{"formula": "monoclinic Si₃Ti₂V₂", "sg": "C2/m", "xc": "MACE-MPA-0 (machine-learned potential)", "formation energy per atom [eV/atom]": -0.48}
{"formula": "tetragonal AgTbTe₂", "sg": "P4̄2₁m", "xc": "mBEEF", "remark": "not the ground state; doubtful: it includes the strain energy of another functional's geometry", "formation energy per atom [eV/atom]": -1.03}
{"formula": "monoclinic HfS₄Sb", "sg": "C2/m", "xc": "PET-MAD-S 1.6 (machine-learned potential)", "remark": "doubtful: it includes the strain energy of another functional's geometry", "formation energy per atom [eV/atom]": -1.00}
{"formula": "orthorhombic RhRu₃Zr₄", "sg": "Amm2", "xc": "r2SCAN+rVV10", "formation energy per atom [eV/atom]": -0.64}
{"formula": "orthorhombic As₂KNaPd", "sg": "Cmcm", "xc": "PBEsol", "formation energy per atom [eV/atom]": -0.47}
{"formula": "orthorhombic CoNi₂RuSi₂", "sg": "Pmn2₁", "xc": "r²SCAN", "formation energy per atom [eV/atom]": -0.47}
{"formula": "tetragonal AlFe₅V₄", "sg": "P4/mmm", "xc": "PET-OMat-S (machine-learned potential)", "formation energy per atom [eV/atom]": -0.23}
{"formula": "tetragonal Co₄Ge₆Mg", "sg": "I4̄2m", "xc": "SevenNet-l3i5 (machine-learned potential)", "formation energy per atom [eV/atom]": -0.28}
{"formula": "monoclinic ordered Hf₀.₄Zr₀.₆Se₁.₄Te₀.₆", "sg": "Cm", "xc": "PET-OMat-S (machine-learned potential)", "remark": "doubtful: it includes the strain energy of another functional's geometry", "formation energy per atom [eV/atom]": -1.19}
{"formula": "tetragonal GeMnSc", "sg": "P4/nmm", "xc": "LDA", "remark": "doubtful: it includes the strain energy of another functional's geometry", "formation energy per atom [eV/atom]": -0.59}
{"formula": "wolframite-type gallium tantalate", "xc": "optB88-vdW", "remark": "doubtful: it includes the strain energy of another functional's geometry", "formation energy per atom [eV/atom]": -2.67}
{"formula": "orthorhombic Pt₂Si₃Y₃", "sg": "Cmcm", "xc": "r²SCAN", "formation energy per atom [eV/atom]": -1.21}
{"formula": "Ga4Al4TeSe3S4", "sg": "P3m1", "xc": "MS-PBEl", "remark": "doubtful: it includes the strain energy of another functional's geometry", "formation energy per atom [eV/atom]": -0.69}
{"formula": "cubic BaPdSn", "sg": "P2₁3", "xc": "r2SCAN+SOC", "remark": "doubtful: it includes the strain energy of another functional's geometry", "formation energy per atom [eV/atom]": -0.81}
{"formula": "orthorhombic BaBiCaCdP", "sg": "Cmc2₁", "xc": "PBEsol+D3(BJ)", "remark": "doubtful: it includes the strain energy of another functional's geometry", "formation energy per atom [eV/atom]": -0.89}
{"formula": "monoclinic Ca₃Cu₃Ga₆Si₂Sn", "sg": "C2", "xc": "PET-OMAD-S (machine-learned potential)", "formation energy per atom [eV/atom]": -0.37}
{"formula": "orthorhombic Ag₂Se₃Sn", "sg": "Fdd2", "xc": "MS0", "remark": "doubtful: it includes the strain energy of another functional's geometry", "formation energy per atom [eV/atom]": -0.21}
{"formula": "monoclinic Pt₂SSe₅Ta", "sg": "Cm", "xc": "rVV10", "formation energy per atom [eV/atom]": -0.43}
{"formula": "MoAlN2", "sg": "P3m1", "xc": "r2SCAN+SOC", "remark": "doubtful: it includes the strain energy of another functional's geometry", "formation energy per atom [eV/atom]": -0.74}
{"formula": "Sr2Au2Bi", "sg": "Cmmm", "xc": "HSE06", "remark": "doubtful: it includes the strain energy of another functional's geometry", "formation energy per atom [eV/atom]": -0.81}
{"formula": "hexagonal N₃RuTa₂", "sg": "P6̄2m", "xc": "HSE06", "remark": "doubtful: it includes the strain energy of another functional's geometry", "formation energy per atom [eV/atom]": -0.80}
{"formula": "Al4B2N2AsP3", "sg": "P1", "xc": "r²SCAN", "formation energy per atom [eV/atom]": -0.65}
{"formula": "orthorhombic CdNaRbSeTe", "sg": "Ama2", "xc": "vdW-DF-cx", "formation energy per atom [eV/atom]": -0.95}
{"formula": "Cd4ZnSeTe4", "sg": "I-4m2", "xc": "PET-MAD-S 1.6+D3(BJ) (machine-learned potential)", "formation energy per atom [eV/atom]": -0.58}
{"formula": "orthorhombic AgMg₄Y", "sg": "Pmma", "xc": "r2SCAN-L", "remark": "doubtful: it includes the strain energy of another functional's geometry", "formation energy per atom [eV/atom]": -0.12}
{"formula": "tetragonal Co₂PdSc₃", "sg": "P4/mmm", "xc": "PBEsol", "formation energy per atom [eV/atom]": -0.54}
{"formula": "monoclinic ordered Sn₀.₅Ge₀.₅SSe", "sg": "Cm", "case": "isolated sheet, 1L", "xc": "SevenNet-0+D3(BJ) (machine-learned potential)", "formation energy per atom [eV/atom]": -0.32}
{"formula": "rhombohedral Ba₆N₆OOs₂", "sg": "R3̄", "xc": "r²SCAN", "formation energy per atom [eV/atom]": -0.99}
{"formula": "Al2TeSe4", "sg": "I4/m", "xc": "PBEsol", "formation energy per atom [eV/atom]": -0.60}
{"formula": "monoclinic CdO₃Zn₂", "sg": "Cc", "xc": "BEEF-vdW", "remark": "doubtful: it includes the strain energy of another functional's geometry", "formation energy per atom [eV/atom]": -1.32}
{"formula": "hexagonal GeTiZr", "sg": "P6̄2m", "xc": "r²SCAN", "formation energy per atom [eV/atom]": -0.58}
{"formula": "cubic N₄OSr₈", "sg": "F4̄3m", "xc": "PBEsol", "formation energy per atom [eV/atom]": -0.91}